Task: estimate the DFT (PBEsol) result for C4CrTi3 (R-3m, #166).
Answer: electronic DOS in a window of about ±0.2 eV centered on the Fermi energy 0.340 states/eV per atom, spin polarization near E_F 3.76 % and highest spin magnetic moment among all atomic sites 0.151 μ_B

Q: What does PBEsol+SOC give for C2CoPu (Amm2, #38)?
A: The electronic DOS in a window of about ±0.2 eV centered on the Fermi energy is 1.415 states/eV per atom, the highest spin magnetic moment among all atomic sites is 4.288 μ_B and the largest orbital moment magnitude on any atom is 2.513 μ_B.

Q: What does HISS give for FeNb6Sb2 (P-62m, #189) (on the lattice of Zr6FeSb2)?
A: The electronic DOS in a window of about ±0.2 eV centered on the Fermi energy is 0.555 states/eV per atom.

Q: What does r2SCAN meta-GGA give for NbW2CN2 (Amm2) (-3% uniaxial strain along [100], other dimensions held)?
A: The electronic DOS in a window of about ±0.2 eV centered on the Fermi energy is 0.298 states/eV per atom, the strain energy per atom is 27.49 meV atom⁻¹ and the σ_uniaxial (tensile > 0) is -28.25 GPa.

Task: estimate the r2SCAN meta-GGA result for CrMoN4Ru2 (P3m1, #156).
Answer: electronic DOS in a window of about ±0.2 eV centered on the Fermi energy 0.683 states/eV per atom

Q: What does r2SCAN meta-GGA give for Cd2PdY3 (P4/mmm, #123)?
A: The electronic DOS in a window of about ±0.2 eV centered on the Fermi energy is 0.685 states/eV per atom.

Task: estimate the DFT (PBEsol) result for ordered ZnSe0.5Te0.5 (Pmmn, #59).
Answer: electronic DOS in a window of about ±0.2 eV centered on the Fermi energy 0.325 states/eV per atom

Task: estimate the DFT-LDA result for GeNiRuSi (P21, #4) (remark: doubtful: the average over energy may be far from the value at the Fermi level itself, and can even change the other way).
Answer: electronic DOS in a window of about ±0.2 eV centered on the Fermi energy 0.219 states/eV per atom